low-cristobalite SiO2(101) (single-silanol coverage: 4.9 nm⁻²), band of the Si-O stretch of OH bonded to Si (mixed with the motion of the slab's own bonds; the higher in wavenumber of 2 such; 2 modes per cell) at the reacting site after the step O-SiMe3* + ZrCl4 → O-ZrCl3* + SiMe3Cl (earlier: SiMe3(NMe2) binds at O-H and loses NMe2 as HNMe2), 1.6 nm² supercell by rev-vdW-DF2 (remark: not checked against measurements; the product may have lower forms) → infrared intensity (per cell, field normal to the surface) 1.3 km/mol
OH-terminated amorphous InGaZnO4 (6.9 OH nm⁻²), band of the bend of OH bonded to Ga (one mode per cell) at the reacting site after the step O-SnMe3* + H2O → O-SnMe2(OH)* + CH4 (earlier: SnMe4 binds at O-H and loses Me as CH4), 1.2 nm² supercell by rev-vdW-DF2 (remark: not checked against measurements; one small patch, and a learned potential made the glass; the product may have lower forms) → infrared intensity (per cell, field normal to the surface) 4.8 km/mol
NH2/NH-terminated β-Si3N4(0001) (6.0 NH2 nm⁻², 6.0 NH nm⁻²), band of the scissor of NH2 bonded to Hf (mixed with the scissor of NH2 bonded to Hf and Si; 2 modes per cell) at the reacting site after the step N-H* + N-Hf(NH2)3* → (N)2Hf(NH2)2* + NH3 (earlier: HfCl4 binds at N-H and loses Cl as HCl, then NH3 replaces the grafted group's Cl with NH2, releasing HCl (three times)), 1.5 nm² supercell by PBEsol (remark: not checked against measurements; the product may have lower forms; rough, from few k-points) → infrared intensity (per cell, summed over both in-plane directions) 12 km/mol
clean Ru(0001), band of the N-N stretch of NH2 bonded to N and Ru (mixed with the skeletal bend at Ru bonded to N and 9 Ru; one mode per cell) at the reacting site after the step N2H4 → NHNH2* + H* (N2H4 dissociates at a bond to H), 1.0 nm² supercell by r²SCAN+rVV10 (remark: not checked against measurements; the product may have lower forms) → infrared intensity (per cell, field normal to the surface) 2.9 km/mol
clean Ir(111), band of the in-plane vibration of H bonded to three Ir (mixed with the rock of CH2 bonded to two Ir; the higher in wavenumber of 2 such; one mode per cell) at the reacting site after the step Me* → CH2* + H* (earlier: Me is adsorbed alone), 1.0 nm² supercell by r²SCAN+rVV10 (remark: not checked against measurements; other bonds also changed, which the equation doesn't show; the product may have lower forms) → infrared intensity (per cell, field normal to the surface) 0.3 km/mol
clean (2 × 1) Si(001) surface, band of the wag of GeH2 bonded to Ge (mixed with the wag of H bonded to Ge and Si; the higher in wavenumber of 2 such; one mode per cell) at the reacting site after the step Ge2H6(g) → Ge2H5* + H* (at the two atoms of one dimer (bare Si and bare Ge)), 2.4 nm² supercell by PBEsol (remark: not checked against measurements; the product may have lower forms) → infrared intensity (per cell, field normal to the surface) 19 km/mol
amine-functionalized monoclinic HfO2(001) (3.8 bridging NH2 per nm², 3.8 bridging OH per nm²), band of the scissor of NH2 bonded to two Hf (one mode per cell) at the reacting site before the step N-H* + SiMe3(NMe2) → N-SiMe3* + HNMe2, 1.1 nm² supercell by rev-vdW-DF2 (remark: not checked against measurements) → infrared intensity (per cell, field normal to the surface) 22 km/mol
clean Mo(110), band of the bend of CH bonded to two C and Co (the 6th highest in wavenumber of 6 such; 5 modes per cell) at the reacting site after the step CoCp(CO)2 → Co(C5H5)(CO)* + CO*, 1.1 nm² supercell by r²SCAN+rVV10 (remark: not checked against measurements; the product may have lower forms) → infrared intensity (per cell, field normal to the surface) 36 km/mol
clean Rh(111), band of the Al-Cl stretch of Cl bonded to Al (one mode per cell) at the reacting site after the step AlCl3 → AlCl2* + Cl*, 1.0 nm² supercell by rev-vdW-DF2 (remark: not checked against measurements; the product may have lower forms) → infrared intensity (per cell, field normal to the surface) 48 km/mol